With DFT-PBEsol, we obtain for I incorporated on the Te sublattice (I_Te) (site 3 of 4) in ordered W0.25Mo0.75Te2 (No. 25) (1 out of 16) (remark: doubtful: it includes the strain energy of another functional's geometry) an energy of substitution of 1.01 eV. With DFT-PBEsol, we obtain for Si substituting for As in Ag3AsO4 (P-43n) (1 in 4) (remark: doubtful: it includes the strain energy of another functional's geometry) an energy of substitution of -4.19 eV. With DFT-PBE, we obtain for Se incorporated on the S sublattice (Se_S) (site 2 of 2) in ordered CaHf0.5Zr0.5S3 (No. 146) (1 out of 18) an energy of substitution of 0.30 eV. Calculations on Sb incorporated on the Se sublattice (Sb_Se) (next to 3 Nb) in NbWSe4 (No. 187) (1 out of 16) with MACE-MPA-0 (machine-learned potential) (remark: doubtful: it includes the strain energy of another functional's geometry) yield an energy of substitution of 1.54 eV. With DFT-PBE, we obtain for Al incorporated on the Sn sublattice (Al_Sn) in ordered Sn0.5Ge0.5S0.5Te0.5 (No. 160) (1 out of 7) an energy of substitution of 0.13 eV. With r2SCAN+rVV10, we obtain for Zn substituting for Al (site 3 of 4) in TiMoAl4 (Amm2) (1 in 24) (remark: doubtful: it includes the strain energy of another functional's geometry) an energy of substitution of 0.29 eV. With rev-vdW-DF2, we obtain for Bi incorporated on the W sublattice (Bi_W) in ordered W0.5Mo0.5Se2 (No. 187) (doped at 1 in 4, biaxially strained by +2.4% in the (0001) plane) an energy of substitution of 4.75 eV. With PET-OMat-S (machine-learned potential), we obtain for Ga incorporated on the Ge sublattice (Ga_Ge) (4-fold site) in γ-Ge3N4 (1 out of 12) an energy of substitution of 0.28 eV. Calculations on Zn substituting for Ga in In2GaAlN4 (P21) (1 in 4) with DFT-PBEsol yield an energy of substitution of 2.34 eV. With PBEsol+D3(BJ), we obtain for Sn incorporated on the Al sublattice (Sn_Al) (site 3 of 4) in ordered AlTe0.25Se0.25S0.5 (No. 156) (1 out of 16) (remark: doubtful: it includes the strain energy of another functional's geometry) an energy of substitution of 0.73 eV. Calculations on Cl substituting for O (next to 4 Be) in Be3CuO4 (Amm2) (1 in 16) with SevenNet-0 (machine-learned potential) yield an energy of substitution of 1.46 eV. Calculations on C incorporated on the N sublattice (C_N) (site 2 of 8) in GeSi2N4 (No. 6) (1 out of 16) with DFT-PBEsol yield an energy of substitution of 3.37 eV. Calculations on Sn incorporated on the Zr sublattice (Sn_Zr) in ZrSiS (No. 129) (doped at 1 in 8, biaxially strained by -2.4% in the (001) plane) with revTPSS (remark: doubtful: it includes the strain energy of another functional's geometry) yield an energy of substitution of 5.10 eV. Calculations on Si incorporated on the N sublattice (Si_N) in Al3NP2 (No. 21) (1 out of 4) with MACE-MPA-0 (machine-learned potential) yield an energy of substitution of 3.59 eV. Calculations on P incorporated on the O sublattice (P_O) (site 1 of 9) in La5YO9 (No. 8) (1 out of 18) with DFT-PBE (remark: doubtful: it includes the strain energy of another functional's geometry) yield an energy of substitution of 5.48 eV. With DFT-r2SCAN, we obtain for N incorporated on the O sublattice (N_O) (4-fold site) in Ba2SrSn3O9 (No. 164) (1 out of 18) an energy of substitution of 5.07 eV. With vdW-DF-C09, we obtain for As incorporated on the Bi sublattice (As_Bi) in tetragonal Bi2Pd (doped at 1 in 18, biaxially strained by -1.2% in the (001) plane) (remark: doubtful: it includes the strain energy of another functional's geometry) an energy of substitution of 0.24 eV. Calculations on Hg incorporated on the Al sublattice (Hg_Al) (site 1 of 2) in Li9Al4 (No. 2) (1 out of 8) with DFT-PBEsol yield an energy of substitution of -0.57 eV. Calculations on S incorporated on the Cl sublattice (S_Cl) (2-fold site) in HfCl4 (No. 2) (1 out of 24) with PET-OMat-S+D3(BJ) (machine-learned potential) yield an energy of substitution of 2.67 eV. Calculations on As substituting for Ge in B20 RhGe (P213) (1 in 16) with rev-vdW-DF2 (remark: doubtful: it includes the strain energy of another functional's geometry) yield an energy of substitution of 0.61 eV. With DFT-PBE, we obtain for Hg incorporated on the In sublattice (Hg_In) in Pt5InAs (No. 123) (1 out of 4) an energy of substitution of 1.58 eV. With r2SCAN+D3(BJ), we obtain for As incorporated on the S sublattice (As_S) (next to 3 Zr) in ZrPtS2Se2 (No. 156) (1 out of 8) an energy of substitution of 2.45 eV. Calculations on In incorporated on the Sn sublattice (In_Sn) (6-fold site) in Hf3Sn3N8 (No. 166) (1 out of 6) with PET-OMat-S (machine-learned potential) yield an energy of substitution of 1.00 eV. Calculations on Cu incorporated on the Li sublattice (Cu_Li) in Li3Ag (No. 194) (1 out of 18) with DFT-r2SCAN (remark: doubtful: it includes the strain energy of another functional's geometry) yield an energy of substitution of 0.25 eV. Calculations on N incorporated on the S sublattice (N_S) in PtS (No. 131) (1 out of 16) with PET-OMat-S (machine-learned potential) yield an energy of substitution of 2.82 eV. Calculations on Pt substituting for Co in CoNiSi4 (R-3m) (1 in 4) with DFT-PBE yield an energy of substitution of 0.52 eV. Calculations on vanadium incorporated on the Ta sublattice in TaNbO5 (No. 10) (1 out of 4) with rSCAN (remark: doubtful: it includes the strain energy of another functional's geometry) yield an energy of substitution of 2.99 eV. With PBE+D3(BJ), we obtain for Pb incorporated on the Ga sublattice (Pb_Ga) (site 2 of 2) in ordered Ga0.75Al0.25P (No. 38) (1 out of 12) (remark: doubtful: it includes the strain energy of another functional's geometry) an energy of substitution of 2.36 eV. With PET-OMat-S+D3(BJ) (machine-learned potential), we obtain for Hg substituting for Na in NaLaO2 (R-3m) (1 in 7) an energy of substitution of 3.02 eV. With PET-MAD-S 1.6 (machine-learned potential), we obtain for W incorporated on the Zr sublattice (W_Zr) in ordered Zr0.5Ti0.5H2 (No. 12) (1 out of 4) (remark: doubtful) an energy of substitution of 2.75 eV. Calculations on Ag incorporated on the Hg sublattice (Ag_Hg) in Hg2ZnTe3 (No. 5) (1 out of 8) with MACE-MPA-0+D3(BJ) (machine-learned potential) yield an energy of substitution of 0.36 eV. With rev-vdW-DF2, we obtain for Ag substituting for Mg (site 1 of 2) in Mg2CdSnO4 (Pm) (1 in 8) an energy of substitution of 4.84 eV.